{"compound": "SiS2", "space_group": "P42/nmc, #137", "system": "using the GeS2 cell parameters", "method": "r2SCAN+D3(BJ)", "computed band gap [eV]": 1.92}
{"compound": "La3Hg3Sb4", "space_group": "I-43d, #220", "method": "r2SCAN+D4", "computed band gap [eV]": 0.00}
{"compound": "ordered Mg0.4Hg0.6S0.8Se0.2", "space_group": "Imm2, #44", "method": "DD-r2SCANH", "computed band gap [eV]": 1.59}
{"compound": "Ag2SiSe3", "space_group": "Cmc21, #36", "method": "HSE06 hybrid DFT", "computed band gap [eV]": 1.59}
{"compound": "rhombohedral Bi", "space_group": "R-3m, #166", "system": "sheared by +2.25% between the [1-100] and [11-20] axes", "method": "HSE06 hybrid DFT", "computed band gap [eV]": 0.00, "expt.": "unstrained Bi (R-3m): smallest direct gap 0.01 eV (0 K, L-point gap of a semimetal, indirect band overlap)"}
{"compound": "In4N2AsSb", "space_group": "Pmm2", "method": "DFT (PBEsol)", "computed band gap [eV]": 0.00}
{"compound": "ordered Ta0.25Nb0.75As0.25P0.75", "space_group": "Cm, #8", "system": "at 20 GPa", "method": "DFT-LDA", "computed band gap [eV]": 0.00}
{"compound": "AgGaTeS", "space_group": "I212121, #24", "system": "using the AgInTeS cell parameters", "method": "HSE03", "computed band gap [eV]": 0.95}
{"compound": "CoNi2Cu3Al6", "space_group": "Pm", "system": "+4.5% biaxial strain in the (001) plane", "method": "DFT (PBEsol)", "computed band gap [eV]": 0.00}
{"compound": "Cd3Mg2STe4", "space_group": "Cm", "method": "HSE12s", "computed band gap [eV]": 2.02}
{"compound": "Mn2CuNiSe4", "space_group": "P-42m", "method": "optB88-vdW", "computed band gap [eV]": 0.00}
{"compound": "Pb4GeSTe4", "space_group": "I4mm", "method": "optB88-vdW", "computed band gap [eV]": 0.38}
{"compound": "ScPt5As", "space_group": "P4/mmm, #123", "method": "SCAN+rVV10", "computed band gap [eV]": 0.00}
{"compound": "Nb2MoO8", "space_group": "C2/m, #12", "method": "vdW-DF3-opt1", "computed band gap [eV]": 0.00}
{"compound": "Ba4Mg4AlGa3", "space_group": "I4mm", "system": "+1.5% uniaxial strain along [110]", "method": "HSE06 hybrid DFT", "computed band gap [eV]": 0.00}
{"compound": "SrCu2O2", "space_group": "I41/amd, #141", "method": "HSE06 hybrid DFT", "computed band gap [eV]": 3.26, "expt.": "band gap 3.2 eV (p-type)"}
{"compound": "Pt3SSe5", "space_group": "P31m, #157", "system": "+1.5% uniaxial strain parallel to [11-20]", "method": "HSE06+D3(BJ)", "remark": "doubtful: it relaxed to a cell whose proportions differ from the given one's by over 8%", "computed band gap [eV]": 0.00}
{"compound": "Fe3PtSi4", "space_group": "R3, #146", "method": "HSE06 hybrid DFT", "computed band gap [eV]": 0.00}
{"compound": "V4Ru8Ga3Si", "space_group": "Pmmm, #47", "system": "-2% uniaxial strain parallel to [010]", "method": "r2SCAN meta-GGA", "computed band gap [eV]": 0.00}
{"compound": "C14H8Se2", "space_group": "Pbca, #61", "system": "at 2 GPa", "method": "HSE06+D3", "computed band gap [eV]": 3.11}
{"compound": "Cu2HfP2", "space_group": "P-3m1, #164", "method": "r2SCAN meta-GGA", "computed band gap [eV]": 0.00}
{"compound": "ordered Cr3Sn0.5Si0.5", "space_group": "P3, #143", "method": "HSEsol", "computed band gap [eV]": 0.00}
{"compound": "V2IrRh", "space_group": "Cmmm", "system": "+5.4% shear strain between [100] and [001]", "method": "HISS", "computed band gap [eV]": 0.00}
{"compound": "RuTeSe", "space_group": "P2/m, #10", "method": "LAK", "remark": "doubtful: the gap is so narrow that the bands may be crossed or inverted", "computed band gap [eV]": 0.11}
{"compound": "C2H2Cl4", "space_group": "P21/c, #14", "method": "DD-r2SCANH", "computed band gap [eV]": 8.74}
{"compound": "InGa2BSb4", "space_group": "P-4m2", "method": "HSE06 hybrid DFT", "computed band gap [eV]": 0.26}
{"compound": "Ba2Y2S5", "space_group": "Ima2, #46", "method": "HSE06 hybrid DFT", "computed band gap [eV]": 2.90}
{"compound": "Si4Ge3Sn", "space_group": "Amm2", "method": "HSE06 hybrid DFT", "computed band gap [eV]": 0.50}
{"compound": "Nb4Al3", "space_group": "I4/mmm, #139", "system": "under biaxial strain of +1.5% in the (001) plane", "method": "mTASK", "computed band gap [eV]": 0.00}
{"compound": "gamma-TiCu", "space_group": "P4/nmm, #129", "system": "sheared by +1.5% between the [110] and [001] axes", "method": "HSE06 hybrid DFT", "computed band gap [eV]": 0.00}
{"compound": "Sn3Se2Te", "space_group": "P2/m", "system": "on the lattice of Ge3Se2Te", "method": "HSE06 hybrid DFT", "computed band gap [eV]": 0.00}
{"compound": "AuAg2Sb4", "space_group": "C2/m", "method": "mBEEF", "computed band gap [eV]": 0.00}